DFT (r2SCAN) predicts that AlB2-type TiB$_{2}$ in P6/mmm has a density of states within about 0.4 eV of the Fermi level of 0.124 states/eV per atom. vdW-DF predicts that rock-salt LaAs in Fm$\bar{3}$m (remark: doubtful) has a density of states within about 0.4 eV of the Fermi level of 0.117 states/eV per atom. DFT (r2SCAN) predicts that Zr substituting for Hf in HfMoC2 in P-3m1 (1 in 9) has a density of states within about 0.4 eV of the Fermi level of 0.338 states/eV per atom. DFT-PBE gives a substitutional Hf impurity at the Sc site ($\mathrm{Hf_{Sc}}$) in C15 ScAl$_{2}$ (1 of 8 replaced) a density of states within about 0.4 eV of the Fermi level of 0.508 states/eV per atom. SCAN gives a substitutional In impurity at the Sn site ($\mathrm{In_{Sn}}$) in SnPtSe$_{4}$ in P$\bar{3}$m1 (1 of 4 replaced) a density of states within about 0.4 eV of the Fermi level of 0.154 states/eV per atom. DFT-PBE gives TiPdGe in P31m a density of states within about 0.4 eV of the Fermi level of 0.661 states/eV per atom. DFT-PBE gives CoNi$_{4}$Cu in Cm a density of states within about 0.4 eV of the Fermi level of 1.350 states/eV per atom, a spin polarisation near the Fermi level of -68.70 %, a largest spin moment on one atom of 1.765 μB and an energy of mixing from Co5Cu and Ni5Cu in the Cm structure of -5.222 meV/atom. PW91 predicts that a substitutional Sc impurity at the Zr site ($\mathrm{Sc_{Zr}}$) (next to 6 Ge and 4 Si) in ZrTiSi$_{2}$Ge$_{2}$ in P2 (1 of 4 replaced) has a density of states within about 0.4 eV of the Fermi level of 0.385 states/eV per atom. DFT (r2SCAN) gives Ti$_{2}$MoCo$_{2}$Si$_{3}$ in Cmcm a density of states within about 0.4 eV of the Fermi level of 0.485 states/eV per atom and an energy of mixing from Ti3Co2Si3 and Mo3Co2Si3 in the Cmcm structure of -61.44 meV/atom. DFT (r2SCAN) gives a substitutional P impurity at the C site ($\mathrm{P_{C}}$) in Ti$_{3}$AlC in R$\bar{3}$m (1 of 7 replaced) a density of states within about 0.4 eV of the Fermi level of 0.695 states/eV per atom. DFT (r2SCAN) predicts that TiNbAl$_{6}$ in P4/mmm has a density of states within about 0.4 eV of the Fermi level of 0.304 states/eV per atom. WC gives a neutral missing N atom ($\mathrm{v_{N}}$) (site 3 of 4) in Ti$_{3}$Nb$_{2}$CN$_{4}$ in Cm (supercell size: 30 atoms) a density of states within about 0.4 eV of the Fermi level of 0.403 states/eV per atom.